trigonal InGaS3 (#164), (0001) face by r2SCAN+rVV10 → semi-local DFT ionization potential (IP) 5.42 eV, depth of the conduction band minimum below the vacuum level in semilocal DFT 4.25 eV
tetragonal BaAg2Cl4 (#97) by DD-RSH-CAM with spin-orbit coupling → computed bandgap 5.88 eV
Mg2V2O7 (P-1) by r2SCAN → net magnetic moment μ 0.00 Bohr magnetons per atom
B19 MgCd by r2SCAN → enthalpy of formation -0.10 eV/atom; vs measured: formation enthalpy -16 kJ/mol for MgCd (B19)
trirutile MgTa2O6 by r2SCAN → volumetric mass density 7.81 g/cc, formation energy with respect to competing phases 6 meV/atom, crystal binding energy relative to isolated atoms 6.99 eV/atom
hexagonal BaPt2 (#191) by PBE → atomic volume 26.4 Å³/atom
hexagonal GdZnGa (#187) by r2SCAN → largest local moment 7.24 μB, saturation magnetization 1.44 T, abs(P(EF)) 1 %, energy of the lowest non-ferromagnetic order relative to the ferromagnetic state 36 meV per magnetic atom
TiTc4OsN2 (P-6m2) by r2SCAN → computed bandgap 0.00 eV